Simulation summary

According to rev-vdW-DF2, MnTi3O8 [R-3m] has a net moment of 0.25 μB per atom. According to PBEsol+SOC, CaCoNiGe2 [I-4m2] has a net moment of 0.14 μB per atom. At the N12-SX level, copper metavanadate (CuV2O6) [P-1] shows a net moment of 0.11 μB per atom. At the PBEsol+SOC level, PtPd3Fe4 [I4/mmm] shows a net moment of 1.61 μB per atom.